Calculated properties

At the RPBE on r2SCAN geometries level, Au on Ta's site in Ta2C (P-3m1) (rich limits set by the pure elements or spontaneous vacancies, ignoring other compounds) (remark: not checked against measurements) shows a solution energy (Ta-rich, Au from bulk Au) of 3.43 eV and a solution energy (C-rich, Au from bulk Au) of 2.44 eV.